Simulation summary

Within r2SCAN, orthorhombic Y6Co2Zn (Immm, orthorhombic) is found to have an average QTAIM atomic volume of Y of 22.0 Å3, an average QTAIM atomic volume of Co of 26.8 Å3 and an average QTAIM atomic volume of Zn of 38.0 Å3.
Within r2SCAN, tetragonal La4Ag3 (I4/mmm, tetragonal) is found to have an average QTAIM atomic volume of La of 30.5 Å3 and an average QTAIM atomic volume of Ag of 28.6 Å3.